Computed values

Within harmonic transition-state theory on r²SCAN+rVV10//rev-vdW-DF2, the reaction Ni(CH2CHCH2)2* → Ni(CH2CHCH2)(CH2CHCH)* + H* on Si-terminated NiSi2(111) precovered with 15.6 Si per nm² (1.15 nm² cell) (remark: the same calculation in rev-vdW-DF2 missed its lab check on clean surfaces' barriers; the surface itself rearranges; the layer rearranges into a higher form than its reference, and a lower one may exist; may be too fast, as any rise to the separated fragments isn't counted) is found to have a log10 of the forward rate constant in s⁻¹ (200 °C) of 0.0, a log10 of the forward rate constant in s⁻¹ (300 °C) of 2.3, a log10 of the forward rate constant in s⁻¹ (400 °C) of 4.0 and a log10 of the reaction probability per collision from the gas (300 °C) of 0.0.

Within harmonic transition-state theory on rev-vdW-DF2, the reaction Ti(N(CH3)2)3(Cp)* → Ti(N(CH3)2)3* + (Cp)* on Si-terminated C54-TiSi2(111) precovered with 3.3 N(CH3)2 per nm² (1.82 nm² cell) (remark: this method missed its lab check on clean surfaces' barriers; may be too fast, as any rise to the separated fragments isn't counted) is found to have a log10 of the forward rate constant in s⁻¹ (200 °C) of -13.8, a log10 of the forward rate constant in s⁻¹ (300 °C) of -9.4, a log10 of the forward rate constant in s⁻¹ (400 °C) of -6.3 and a log10 of the reaction probability per collision from the gas (300 °C, if the layer doesn't block it) of -22.2.

γ-InSe (R3m) with Zn on 2% of the In sites (3.4×10²⁰ cm⁻³) (bulk layered crystal, periodic array of neutral dopants, site beside 3 Se and 1 In (in its layer's lower half, along z), at the undoped r2SCAN+rVV10 lattice, site symmetry 3m, no spin-orbit coupling) was studied in TASK on r²SCAN+rVV10 geometries (remark: not checked against measurements; another form is close in energy, and other methods may prefer it), where its Fermi level below the valence band edge equals 0.223 eV and its Fermi level below the conduction band edge equals 1.697 eV.

Within r²SCAN on HSE06 geometries, C(N)–N(O) in sinoite (Si2N2O) (charge -1, spin 1/2, about C1 symmetry, nucleus: Si with 1 O at 1.63 Å, 2 N at 1.73 Å and 1 C at 1.79 Å, 1.79 Å from the atom with the most spin) is found to have a net spin on the atom (in its Voronoi cell) of 0.016 electrons.

An O atom (bonded to 4 Zn; 3.80 Å from the defect) at interstitial H (charge -1; as a hydroxyl; nearest metals Zn at 2.4 Å, Zn at 2.5 Å, Zn at 2.6 Å, Zn at 2.6 Å and Ga at 3.2 Å) in amorphous Ga-Zn-O with Ga:Zn = 1:2 was studied in LAK on r²SCAN geometries (remark: such values missed their lab check; a learned potential made the glass; metals trap two of the electrons, and in HSE06 such forms are almost never as stable as charge +1; includes a lasting rearrangement of the glass), where its quadrupole coupling C_Q of ¹⁷O equals 3.90 MHz.

Within r²SCAN+rVV10, Pb on Mg's site in Mg3CdTe4 (space group P-43m) (an ordered alloy) is found to have a Bader charge of the Pb atom (defect charge +2) of 0.69 e, a Bader charge of the Pb atom (defect charge +1) of 0.71 e and a Bader charge of the Pb atom (defect charge 0) of 0.73 e.

Vacancy-mediated In diffusion in hexagonal Zr (space group P6_3/mmc) (on Zr's site, paired with a vacancy of Zr) was studied in optB86b-vdW on r²SCAN geometries (remark: not checked against measurements), where its migration barrier (within the (001) plane) equals 0.76 eV, its upper bound on the migration barrier (in all three dimensions) equals 0.83 eV, its top of the highest hop in which the guest moves (above the lowest guest-vacancy pair) equals 0.76 eV and its solute-vacancy binding energy (positive if they attract) equals 0.04 eV.

diffusion of the pair of substitutional S and a vacancy on Al sites along the coincidence interface of Al3Sc(111) with Ti(0001) (matched at 1:4 surface cells, rotated by 0°, Ti strained by -1.6% and -1.6%) was studied in DFT-r2SCAN (remark: this method missed its lab check; an idealized interface), where its segregation energy from the same defect in bulk Al3Sc (negative if bound) equals -0.95 eV.

Within DD-r²SCAN, Ca on Ga's site next to P on N's site in wurtzite GaN (space group P63mc) (net spin 1 μB at charge 0 and 0 μB at charge -1) (remark: the pair isn't bound at some charges; such values missed their lab check) is found to have a vertical emission energy if radiative (electron capture at charge 0) of 1.76 eV, a vertical photoionization energy (electron release from charge -1) of 2.88 eV, a vertical emission energy if radiative (hole capture at charge -1) of 0.81 eV and a vertical photoionization energy (hole release from charge 0) of 1.93 eV.

A surface Ru atom (bonded to 9 Ru, and to N of the adsorbate; 1.1 Å below the adsorbate-free surface's top heavy atom) beside reacted SiH3(NEt2) (split into C4H11NSi (on O and Ru) and 2 × H (on Ru)) on Ru(0001) with a quarter monolayer of atomic oxygen adsorbed at hcp hollows in a (2×2) arrangement (coverage 0.99 per nm²) was studied in r²SCAN+rVV10 (remark: other products may be lower), where its shortest bond length Ru-Ru equals 2.59 Å, its longest bond length Ru-Ru equals 2.80 Å and its bond length Ru-N (to the adsorbate) equals 2.24 Å.

C(Al)–Ge(Al) in sapphire (Al2O3) (charge +1, spin 1/2, about C3 symmetry, nucleus: O with 4 Al at 1.84 to 1.97 Å, 2.57 Å from the atom with the most spin, mean of 3 alike) was studied in r²SCAN on HSE06 geometries (remark: in a test radical the isotropic part was over 25% off the all-electron value), where its isotropic ¹⁷O hyperfine coupling a equals -7.91 MHz and its axial ¹⁷O hyperfine coupling b (A∥ = a + 2b) equals -2.98 MHz.

Within DLPNO-CCSD(T)/CBS//B3LYP-D4 plus ωB97M-V/SMD solvation, the aqueous Si(OH)F2-CH2SiH3 + NH2O⁻ reaction (Si-C bond broken, SiC or SiCO cluster model) (3 further explicit waters, etchant at 1 mol/L, associative path) (remark: this method missed its lab check) is found to have a Gibbs energy of the reactant complex relative to the separated reactants (25 °C) of -39.3 kJ/mol, a Gibbs energy of the first transition state relative to the separated reactants (2 Si-O bonds form and H transfer, 25 °C) of 73.9 kJ/mol, a Gibbs energy of the intermediate relative to the separated reactants (adduct, 25 °C) of 15.8 kJ/mol, a Gibbs energy of the second transition state relative to the separated reactants (Si-C breaks and H transfer, 25 °C) of 83.1 kJ/mol and a Gibbs energy of the product complex relative to the separated reactants (25 °C) of -121.2 kJ/mol.

Ti(Hf)–O(i) in baddeleyite-type HfO2 (charge +1, spin 1/2, about C1 symmetry, nucleus: O with 3 Hf at 2.04 to 2.13 Å and 1 O at 2.33 Å, 2.33 Å from the atom with the most spin) was studied in DD-PBE0 on HSE06 geometries, where its isotropic ¹⁷O hyperfine coupling a equals -20.2 MHz, its axial ¹⁷O hyperfine coupling b (A∥ = a + 2b) equals -14.7 MHz, its quadrupole coupling eQVzz/h of ¹⁷O equals 1.00 MHz and its net spin on the atom (in its Voronoi cell) equals 0.084 electrons.

Within r²SCAN on HSE06 geometries, C(Si)–Mg(Si) in 4H-SiC (4H polytype, charge -1, spin 1/2, on the quasi-cubic site of Si and the quasi-cubic site of Si, about C1 symmetry, nucleus: Si with 4 C at 1.86 to 1.93 Å, 1.93 Å from the atom with the most spin, mean of 2 alike) is found to have a net spin on the atom (in its Voronoi cell) of 0.002 electrons.

a near-interface interstitial H atom in the Si3N4-on-GaN(1-100) stack (3.4 Å into the amorphous Si3N4 from interface 2, bonded to 1 N at charge +1, bonded to 1 Si at charge -1) was studied in DFT-HSE06 (remark: one site in one model; one charge is only metastable; the H stays a proton, with its electrons on the stack's own atoms; not converged with the cell's size; this method missed its lab check; includes rebonding), where its vertical level above valence band of GaN (charge 0 to +1) equals 1.65 eV, its relaxation energy after the vertical transition (charge 0 to +1) equals 2.95 eV and its mass-weighted displacement ΔQ between the charge states (+1/0) equals 9.0 amu^½ Å.

Within DFT-HSE06, Hg on Ge's site in rutile GeO2 (space group P42/mnm) (charge +1, spin 1/2, about D2h symmetry, nucleus: O with 2 Ge at 1.87 to 1.94 Å and 1 Hg at 2.00 Å, 2.0 Å from the atom with the most spin, mean of 4 alike) is found to have a net p spin on the atom (in its PAW sphere) of 0.041 electrons.